Computed values

We ran r2SCAN meta-GGA on Y2Au3Ga4Al (P-4m2) (remark: metallic, and in good metals electrons carry most of the heat) and found that its B/G ratio is 2.80, its longitudinal wave velocity is 4.12 km/s, its speed of sound (transverse waves) is 2.02 km/s, its mean sound speed is 2.27 km/s, its ΘD is 253 K and its minimal lattice thermal conductivity (k_min) is 0.63 W/(m·K). We ran r²SCAN+rVV10 on potassium copper tantalum sulfide (K2CuTaS4) (Fddd, #70) and found that its electron effective mass along the a axis is 1.1 m₀, its electron effective mass along the b axis is 2.2 m₀ and its electron effective mass along c is 18 m₀.